Simulation summary

| Compound | Space group | System | Theory | Remark | E_f [eV per atom] |
|---|---|---|---|---|---|
| Ba2Ru7O18 | P-1 | - | r2SCAN | - | -1.48 |
| tetragonal Mg7 Pb1 S4 Se2 Te2 | I4mm, No. 107 | - | HSE06 | doubtful: it includes the strain energy of another functional's geometry | -1.15 |
| hexagonal Cu2 Hf3 Pd1 Zn3 | P-62m, No. 189 | - | MS-PBEl | doubtful: it includes the strain energy of another functional's geometry | -0.35 |
| monoclinic Cd2 Mg2 Se3 Te5 Zn4 | Pm, No. 6 | - | PET-OMat-S+D3(BJ) (machine-learned potential) | - | -0.56 |
| AgCuTl2Cl6 | I4/mmm | - | LDA | doubtful: it includes the strain energy of another functional's geometry | -0.86 |
| monoclinic Ac1 C1 F1 N2 | P21/m, No. 11 | - | SevenNet-0 (machine-learned potential) | - | -1.76 |
| monoclinic Bi1 S2 Sc3 Se4 | P21/m, No. 11 | - | PET-OMat-S (machine-learned potential) | - | -1.36 |
| monoclinic Al3 As3 Ga1 Sb1 | Cm, No. 8 | - | MACE-MPA-0 (machine-learned potential) | - | -0.36 |
| monoclinic C4 Mo2 Nb1 Ti1 | C2/m, No. 12 | - | PBEsol | - | -0.43 |
| cubic Cu1 La1 Pd1 Y1 | F-43m, No. 216 | - | LDA | doubtful: it includes the strain energy of another functional's geometry | -0.40 |
| rhombohedral C4 Hf2 Nb1 Ti1 | R3m, No. 160 | - | PET-OMAD-S (machine-learned potential) | - | -0.90 |
| TaNbW6 | Imm2 | - | SevenNet-l3i5 (machine-learned potential) | - | -0.08 |
| tetragonal Bi1 Mg8 | I4/mmm, No. 139 | - | r2SCAN | - | -0.03 |
| In5Sn3 | P4/mmm | - | vdW-DF | doubtful: it includes the strain energy of another functional's geometry | 0.11 |
| triclinic As2 S3 Se1 Sr1 | P1, No. 1 | - | MACE-MPA-0 (machine-learned potential) | - | -0.67 |
| monoclinic Al2 As1 B4 P3 Sb2 | Cm, No. 8 | - | LDA | doubtful: it includes the strain energy of another functional's geometry | 0.01 |
| trigonal Mg6 S2 Se1 Te3 | P31m, No. 157 | - | r2SCAN | - | -1.28 |
| Sc2InAlN4 | P4mm | - | MS-PBEl | doubtful: it includes the strain energy of another functional's geometry | -1.02 |
| benitoite-type BaSi4O9 | - | - | GAM | doubtful: it includes the strain energy of another functional's geometry | -2.62 |
| Bi5Sb3S12 | Pm | - | PET-OMAD-S+D3(BJ) (machine-learned potential) | - | -0.50 |
| hexagonal As1 Se3 Ti3 | P63/m, No. 176 | - | r2SCAN+SOC | doubtful: it includes the strain energy of another functional's geometry | -1.28 |
| SnPO3F | P21/c | sheet, 1 layer | r2SCAN+rVV10 | - | -2.23 |
| orthorhombic Ge4 Mo2 Si2 W1 | Fmm2, No. 42 | - | PBEsol | - | -0.28 |
| TaV3Te8 | R-3m | - | LDA | doubtful: it includes the strain energy of another functional's geometry | -0.24 |
| monoclinic K2IrBr6 (potassium hexabromoiridate) | C2/m, No. 12 | - | SevenNet-0 (machine-learned potential) | - | -1.09 |
| rhombohedral Al3 Bi1 Ga1 P3 | R3m, No. 160 | - | r2SCAN | - | -0.42 |
| Mg2Cd2Te3Se | C2 | - | PBEsol | - | -0.67 |
| rhombohedral Al1 La2 Pd6 | R-3m, No. 166 | - | optB86b-vdW | doubtful: it includes the strain energy of another functional's geometry | -0.86 |
| Cs2Bi2O5 | P1 | - | WC | doubtful: it includes the strain energy of another functional's geometry | -1.26 |
| trigonal Al1 Fe2 | P-3m1, No. 164 | - | OFR2 | doubtful: it includes the strain energy of another functional's geometry | -0.25 |
| tetragonal Ge2 Hf1 Se8 Ti1 | I-4, No. 82 | - | PBEsol | - | -0.57 |
| Ni3Bi2Te2 | C2/m | - | r2SCAN+rVV10 | - | -0.13 |